compound; symmetry; theory; remark; result
AgYCl6; C2; r2SCAN+rVV10; -; energy of formation -1.49 eV per atom
CoTeCl5F; P1; r2SCAN+U; the magnetic order is undecided; "largest atomic moment 2.59 μB; magnetisation 0.17 T; lead of parallel spins over the best other order 0.0 meV per magnetic atom"
TiNb2Ni9; Pmmn; r2SCAN; -; net moment 0.00 μB per atom
OsTeS; P213; PBE; -; volume 18.7 Å³ per atom
NaCu2Sb2; P4/nmm; r2SCAN+rVV10; -; "shear modulus 8 GPa; Young's modulus 24 GPa"
Cr4Ge3F24; R-3; r2SCAN+U+rVV10; -; computed band gap 3.71 eV
Ti5V2Re; I4/mmm; r2SCAN; -; volume 15.9 Å³ per atom
Li4SeS2; P4mm; r2SCAN; -; "density 2.09 g/cm³; energy above competing phases 121 meV/atom; cohesive energy 3.28 eV/atom"
KTaO3; Fd-3m; G₀W₀@r2SCAN; -; computed excess of the least direct gap over the band gap by G0W0, before the exciton 0.36 eV
CrMoF6; P21/c; r2SCAN; -; "density 4.26 g/cm³; energy above competing phases 14 meV/atom; cohesive energy 4.64 eV/atom"
TiVMo; I4mm; PBE; -; net moment 0.00 μB per atom
TmIr2PtB; P4/mmm; PBE; -; volume 15.1 Å³ per atom